First-principles data

spinel MgSc2Se4 (Fd-3m, #227)
functional: an optimally tuned hybrid (PBE-based, with a spin-orbit correction)
excess of the minimum direct energy gap over E_g as predicted by the optimally tuned hybrid: 0.00 eV

Ga2MoO6 (P4_2/mnm, #136)
functional: an optimally tuned hybrid (PBE-based, with a spin-orbit correction)
excess of the minimum direct energy gap over E_g as predicted by the optimally tuned hybrid: 0.00 eV

Li3CuO2 (Ibam)
functional: an optimally tuned hybrid (PBE-based, with a spin-orbit correction)
excess of the minimum direct energy gap over E_g as predicted by the optimally tuned hybrid: 0.00 eV

MoO12Sc6 (R-3, #148)
functional: an optimally tuned hybrid (PBE-based, with a spin-orbit correction)
excess of the minimum direct energy gap over E_g as predicted by the optimally tuned hybrid: 0.10 eV